Calculations on Ba3LaTa3O12 [R3m] with HSE06 yield a calculated Eg (direct) of 4.77 eV.
With r2SCAN+U, we obtain for Li5Mn3F12 [P1] a calculated Eg (direct) of 1.29 eV.
With HSEsol, we obtain for CaPo [Fm-3m] a calculated Eg (direct) of 2.44 eV, a density ρ of 6.09 g/cm³ and a formation energy with respect to competing phases of -447 meV/atom. As measured, it has a density of 6.04 g/cm³ (halite type).
With PBE, we obtain for Cs2CrI2Cl2 [Cmce] a calculated Eg (direct) of 1.23 eV.
Calculations on BaGeH3 [C2] with HSE06 yield a calculated Eg (direct) of 1.88 eV, a density ρ of 3.97 g/cm³ and a formation energy with respect to competing phases of 19 meV/atom.
Calculations on KCuTe2 [Cccm] with HSE06 yield a calculated Eg (direct) of 0.16 eV.
Calculations on MgTi(BO3)2 [R-3] with PBE yield a calculated Eg (direct) of 2.88 eV.
Calculations on RbAg3Te2 [C2/m] with HSE06 yield a calculated Eg (direct) of 1.00 eV.
With HSE06, we obtain for Li2TiN2 [P42/nnm] a calculated Eg (direct) of 1.26 eV, a density ρ of 3.13 g/cm³ and a formation energy with respect to competing phases of 357 meV/atom.
Calculations on Ag3NbSe4 [I-42m] with r2SCAN+rVV10 yield a calculated Eg (direct) of 1.07 eV.
Calculations on AlBS3 [Cc] with HSEsol yield a calculated Eg (direct) of 3.66 eV, a density ρ of 2.67 g/cm³ and a formation energy with respect to competing phases of 38 meV/atom.
Calculations on Rh2UO6 [P42/mnm] with r²SCAN yield a calculated Eg (direct) of 0.72 eV.
Calculations on ZnRhF7 [Imma] with HSE06 yield a calculated Eg (direct) of 2.14 eV.
Calculations on TlF [R-3c] with optB86b-vdW yield a calculated Eg (direct) of 2.59 eV.
With r²SCAN, we obtain for CsRuO3 [P63/mmc] a calculated Eg (direct) of 1.24 eV.
Calculations on MgP2O4F4 [C2/c] with r2SCAN+rVV10 yield a calculated Eg (direct) of 6.62 eV.
Calculations on K2Si5S11 [P1] with r2SCAN+rVV10 yield a calculated Eg (direct) of 2.41 eV.
Calculations on Ca2BeP2 [Ibam] with HSE06 yield a calculated Eg (direct) of 1.79 eV.
With HSE06, we obtain for Be2GaPTe2 [P3m1] a calculated Eg (direct) of 1.45 eV.
Calculations on SnBr2 [C2/m] with HSE06 yield a calculated Eg (direct) of 2.75 eV. Measurements on SnBr2 (Pnma) find a band gap of 3.4 eV.
With HSE06, we obtain for Li2FeO3 [Fdd2] a calculated Eg (direct) of 2.37 eV and a density ρ of 3.85 g/cm³.
Calculations on RaThBr6 [Cmme] with HSE06 yield a calculated Eg (direct) of 4.26 eV.
With r2SCAN+U, we obtain for MnFe2O2F4 [P-421m] a calculated Eg (direct) of 1.53 eV.
With HSE06, we obtain for LuCu5S4 [R3m] a calculated Eg (direct) of 1.32 eV, a density ρ of 6.23 g/cm³ and a formation energy with respect to competing phases of 35 meV/atom. In the lab, LuCu5S4 (hexagonal Cu5RTe4 type) shows a density of 5.77 g/cm³ (direct density measurement).
With HSE06, we obtain for BiScS2I2 [P21/m] a calculated Eg (direct) of 2.87 eV.
With r2SCAN+U, we obtain for Cs7Mn2F11 [I4/mmm] a calculated Eg (direct) of 4.26 eV.
With HSE06, we obtain for wurtzite LiF a calculated Eg (direct) of 10.03 eV. Experiment gives LiF (rock-salt, Fm-3m) a band gap of 14.0 eV (approximate).
With HSE06, we obtain for TlAlTe2 [P21/c] a calculated Eg (direct) of 2.19 eV.
With HSE06, we obtain for K2CuAuBr6 [P21] a calculated Eg (direct) of 0.96 eV.
With HSE06, we obtain for ZrSeS [Pnma] a calculated Eg (direct) of 1.37 eV.
With HSE06, we obtain for ZnMoO4 [R-3] a calculated Eg (direct) of 4.94 eV. In the lab, ZnMoO4 (wolframite, P2/c) shows a band gap of 3.22 eV.
With HSE06, we obtain for RbNa2AuO2 [Pnnm] a calculated Eg (direct) of 3.48 eV.